With LDA on r²SCAN+rVV10 geometries, we obtain for a shorted FeCAP made of (001)-oriented Pca21 Hf0.5Zr0.5O2 and (100)-oriented, oxygen-terminated RuO2 electrodes (8 cation planes thick, ordered alloy, rutile RuO2 strained to fit the film, abrupt single-domain model, polarization counted from cubic fluorite, with 1/2 O added for each outermost cation at its top interface, at the top electrode) (remark: the same calculation in r2SCAN+rVV10 missed its lab check; sensitive to spin; includes any change in the interface's bonding) an n-type SBH difference between polarization states (away from minus toward the electrode) of 0.02 eV.
Calculations on a shorted FeCAP made of (001)-oriented Pca21 ZrO2 and (111)-oriented, titanium-terminated TiN electrodes (8 cation planes thick, rock-salt TiN strained to fit the film, abrupt single-domain model, polarization counted from cubic fluorite, with 1 O removed for each outermost cation at its top interface, at the bottom electrode) with r²SCAN+rVV10 (remark: this method missed its lab check; a band edge is near the Fermi level in r2SCAN+rVV10, so carriers may spill into the film; electrons in the film probably pin an interface's barrier; includes any change in the interface's bonding) yield an n-type SBH difference between polarization states (away from minus toward the electrode) of 0.58 eV.
Calculations on a shorted capacitor of polar (Pca21) Hf0.5Zr0.5O2 (001) between TiN(110) electrodes (8 cation planes thick, ordered alloy, rock-salt TiN strained to fit the film, abrupt single-domain model, polarization counted from cubic fluorite) with r²SCAN+rVV10 (remark: this method missed its lab check; includes any change in the interface's bonding) yield an n-type SBH difference between polarization states (away from minus toward the electrode) of 1.41 eV and a λ_eff of 0.172 angstrom.